{"compound": "orthorhombic ordered Hf₀.₅Zr₀.₅O₂", "space_group": "Cmmm", "system": "aluminum-on-zirconium substitution", "method": "DD-RSH-CAM", "E_ZPL (electron capture, initial charge 0) [eV]": 4.65, "lattice relaxation energy for electron capture by the 0 charge state [eV]": 1.74, "⟨ħω⟩ (e⁻ capture, initial q = 0) [meV]": 51, "lower bound on the Huang–Rhys factor S for electron capture in charge state 0": 33.8, "classical electron capture barrier for charge state 0 [eV]": 1.22, "emission peak energy for radiative electron capture in charge state 0 [eV]": 2.91}
{"compound": "tetragonal Ga₂TeSe₂", "space_group": "I4₁md", "system": "antisite tellurium on the selenium sublattice", "method": "r2SCAN+rVV10 with HSE06 band edges", "ZPL for capture of a valence-band hole (initial charge state -2) [eV]": 1.99, "reorganisation energy λ for hole capture by a centre of charge -2 [eV]": 0.44, "mean phonon energy ħω for hole capture at q = -2 [meV]": 16, "HR factor S, lower limit (h⁺ capture, charge state -2)": 27.5, "classical energy barrier for hole capture by multiphonon emission at charge -2 [eV]": 1.34, "luminescence band maximum for radiative capture of a hole by the defect with charge -2 [eV]": 1.54}